Calculated properties

* C6H4S4 in P-1, at 1.5 GPa: rVV10 (remark: doubtful) electron effective mass 2.67 mₑ
* C5H12Cl2N2Pd in P212121: rVV10 (remark: doubtful: the cell isn't fully relaxed) electron effective mass 5.01 mₑ
* hexagonal CuCN in No. 183, -1.2% biaxial strain in the (11-20) plane: BLYP (remark: doubtful: it relaxed to a cell whose proportions differ from the given one's by over 8%) electron effective mass 0.45 mₑ
* trigonal Bi2GeN2O2 in No. 164: vdW-DF-C09 electron effective mass 0.40 mₑ
* trigonal InSiO3 in No. 162, -1% uniaxial strain along [1-100]: DFT-HSE06 electron effective mass 0.35 mₑ
* monoclinic Cd5HgS3Te3 in No. 8, +0.8% biaxial strain in the (001) plane: HLE17 electron effective mass 0.14 mₑ
* tetragonal Ga7NP6 in No. 119: DFT-r2SCAN electron effective mass 0.19 mₑ
* trigonal CsCaSbCl6 in No. 149: DFT-PBEsol electron effective mass 1.21 mₑ
* triclinic C4H10N4O2 in No. 2, at 1 GPa: DFT (LDA) (remark: doubtful: the cells may differ in a second way, such as a distortion that only some of them made, so their differences needn't come from the stated change) electron effective mass 2.03 mₑ
* Pb5CdSe3Te3 in P3m1: DFT-r2SCAN electron effective mass 0.19 mₑ
* phenacite-type Ge3N4, +2% biaxial strain in the (11-20) plane: DFT-r2SCAN electron effective mass 0.24 mₑ
* rhombohedral Pb2Hg2S3Te in No. 160: DFT-PBEsol (remark: doubtful: the gap is so narrow that the bands may be inverted) electron effective mass 0.12 mₑ
* trigonal SrZrTeO6 in No. 149: mBJ electron effective mass 0.93 mₑ
* C6H6 in Pbca, +2.25% biaxial strain in the (010) plane: r2SCAN+D3(BJ) electron effective mass 1.80 mₑ
* orthorhombic CSe in No. 62: rev-vdW-DF2 electron effective mass 1.17 mₑ
* rhombohedral YClAt2 in No. 160: r2SCAN+D3(BJ) electron effective mass 0.67 mₑ
* trigonal Al6Te2Se3S in No. 156, +1% biaxial strain in the (0001) plane: HSE06+D3 electron effective mass 0.44 mₑ
* Ge3Si3N8 in R3, +3% uniaxial strain along [0001], other dimensions held: DFT-r2SCAN electron effective mass 0.32 mₑ
* monoclinic Ba2Ag2Te2Se in No. 12: r2SCAN+D3(BJ) (remark: doubtful) electron effective mass 0.53 mₑ
* willemite-II Si3N4, +1.5% biaxial strain in the (001) plane: DFT-r2SCAN electron effective mass 0.57 mₑ; vs expt.: Si3N4 (amorphous): electron mass 0.5 m_e (film, approximate value)
* tetragonal CaTiO3, +1.5% uniaxial strain along [110]: DFT-r2SCAN (remark: doubtful) electron effective mass 0.83 mₑ
* orthorhombic ZnTiN2 in No. 33: SG4 electron effective mass 0.92 mₑ
* triclinic C6H4ClN3 in No. 2, at 0.5 GPa: PBEsol+D3(BJ) (remark: doubtful) electron effective mass 3.74 mₑ
* Al4SiC4 in P63mc, -1% biaxial strain in the (0001) plane: DFT-PBEsol electron effective mass 0.32 mₑ